DFT results

| formula | case | theory | remark | result |
|---|---|---|---|---|
| the reaction HCOOH* → CHOH* + O* on Ru(0001) precovered with 1.9 (EtCp) per nm² | 1.59 nm² cell | RPBE//rev-vdW-DF2 | - | activation barrier from the adsorbed reactant 1.21 eV |
| reaction Mo((CH3)3CN)2(N(CH3)2)2* → Mo((CH3)3CN)2(CH3NCH2)(N(CH3)2)* + H* on Mo(110) precovered with 4.6 NH per nm² | 1.75 nm² surface supercell | optB88-vdW//rev-vdW-DF2 | the same calculation in rev-vdW-DF2 missed its lab check on clean surfaces' barriers | activation barrier from the adsorbed reactant 0.51 eV; energy of the transition state relative to the gas-phase reactant -3.07 eV; energy of the transition state less that on the clean surface, both relative to the gas 1.13 eV |